DFT results

freestanding (001)-oriented tetragonal ZrO2 (P42/nmc) thin film with a thickness of 8 cation layers, indexed on a 3.6 × 3.6 × 5.2 Å cell, with 2 × (O replaced by 2 F) on each face per 26 Å² cell | HSE06 on r2SCAN+rVV10 geometries (remark: not checked against measurements; the film left that phase as it relaxed, and what it became depends on the search) | excess energy per surface area (mean of both faces, relative to the crystal and free HF and H2O at 0 K): -1.211 J/m² | energy relative to the bulk monoclinic (P21/c) phase and free HF and H2O at 0 K: -148.9 meV per cation | energy change from the bare film (per O replaced by 2 F, taking up HF and giving off H2O, negative if favorable): -2.005 eV | magnitude of the difference between its faces' vacuum levels: 0.01 eV
substrate-free HfO2 film with a thickness of 8 cation layers, cut parallel to the (011) plane of the polar Pca21 crystal, polar axis c, with 3 × (O replaced by 2 F) on each face per 37 Å² cell | PBEsol on r2SCAN+rVV10 geometries (remark: not checked against measurements; includes the effect of the field from its faces' net charge) | excess energy per surface area (mean of both faces, relative to the crystal and free HF and H2O at 0 K): -0.584 J/m² | energy relative to the bulk monoclinic (P21/c) phase and free HF and H2O at 0 K: -109.3 meV per cation
substrate-free Hf0.5Zr0.5O2 film with a thickness of 6 cation layers, cut parallel to the (001) plane of the polar Pca21 crystal, polar axis c, Hf and Zr in alternate planes, with 1 × (3 O replaced by 2 N) on each face per 26 Å² cell, faces named by its polarization as cut | PBEsol on r2SCAN+rVV10 geometries (remark: not checked against measurements; the film left that phase as it relaxed, and what it became depends on the search) | excess energy per surface area (mean of both faces, relative to the crystal and free NH3 and H2O at 0 K): 4.579 J/m² | energy relative to the bulk monoclinic (P21/c) phase and free NH3 and H2O at 0 K: 1315.5 meV per cation | vacuum level at the polarization's positive face minus that at its negative face: 0.21 eV